Calculated properties

compound	case	method	theoretical energy band gap [eV]
CoSe$_2$	slab model of the (001) surface, about 10 Å thick	PBEsol+DMFT	0.00